Calculated properties

MgMnTi2O6 in R3, #146, u: 2.0, j: 0.76, double counting: following, bands: pbesol, kelvin: 600 by PBEsol+DMFT at 600 K with U = 2 eV and J = 0.76 eV, paramagnetic => DMFT-calculated electronic gap of the paramagnet 1.75 eV, maximum persistent local magnetic moment along one axis in the paramagnetic state (DMFT) 4.65 Bohr magnetons, largest unscreened (instantaneous) local moment along one axis within DMFT 4.69 Bohr magnetons